Task: estimate the DFT-r2SCAN result for the (021) face of K4P3 (Cmcm).
Answer: IP 1.30 eV

Q: What does DFT-r2SCAN give for the (001) face of scheelite-type PrAsO4 (remark: 4f levels left out)?
A: The IP is 7.29 eV.

Q: What does DFT-r2SCAN give for the (100) face of orthorhombic TiGdO3?
A: The IP is 3.11 eV.

Task: estimate the r²SCAN+rVV10 result for the (110) face of SnSr2Se4 (Ama2).
Answer: IP 6.23 eV

Q: What does DFT-r2SCAN give for the (001) surface of AgCu2TaSe4 (P-42m)?
A: The IP is 4.46 eV.

Task: estimate the r²SCAN+rVV10 result for the (0001) surface of Rb3Bi2I6Br3 (P-3m1).
Answer: IP 6.27 eV

Task: estimate the DFT-r2SCAN result for the (10-1) face of In16Cd7HgBr32 (C2/m).
Answer: IP 5.58 eV

Q: What does r²SCAN+rVV10 give for the (11-20) face of ZnMgTeS (P3m1)?
A: The IP is 5.59 eV.

Q: What does DFT-r2SCAN give for the (001) face of ZrCu4S4 (I-42m)?
A: The IP is 5.98 eV.

Task: estimate the r²SCAN+rVV10 result for the (010) face of Ti3Ba4O10 (Fmm2).
Answer: IP 3.34 eV

Q: What does DFT-r2SCAN give for the (210) face of Cu3SbSe3 (Pnma)?
A: The IP is 4.81 eV.

Q: What does r²SCAN+rVV10 give for the (001) face of Cd2Si2SbP3 (C2)?
A: The IP is 4.74 eV.

Task: estimate the r²SCAN+rVV10 result for the (001) face of SnHgCu2Te4 (I-42m).
Answer: IP 4.80 eV

Task: estimate the r²SCAN+rVV10 result for the (110) face of chalcopyrite AlCuTe2.
Answer: IP 5.20 eV

Task: estimate the DFT-r2SCAN result for the (11-21) face of TlCsO2 (P63/mmc).
Answer: IP 3.39 eV

Task: estimate the r²SCAN+rVV10 result for the (0001) face of Tl2S3 (R-3m).
Answer: IP 6.69 eV

Task: estimate the r²SCAN+U result for the (010) face of Nb2MnMg2O8 (C2/c).
Answer: IP 5.84 eV

Q: What does DFT-r2SCAN give for the (0001) surface of PbSb2O6 (P-31m)?
A: The IP is 5.95 eV.

Q: What does DFT-r2SCAN give for the (10-12) face of RhLaTeO6 (P-31c)?
A: The IP is 5.05 eV.

Task: estimate the DFT-r2SCAN result for the (001) face of MgP2 (P41212).
Answer: IP 4.71 eV

Task: estimate the r²SCAN+rVV10 result for the (0001) face of ZrMgO3 (R-3).
Answer: IP 6.13 eV

Q: What does r²SCAN+rVV10 give for the (100) face of Mg4Sb2Te (I-42d)?
A: The IP is 4.66 eV.

Task: estimate the DFT-r2SCAN result for the (100) face of BeHg4Se5 (I-4).
Answer: IP 5.48 eV

Q: What does DFT-r2SCAN give for the (001) surface of TlFeSe2 (C2/m)?
A: The IP is 4.78 eV.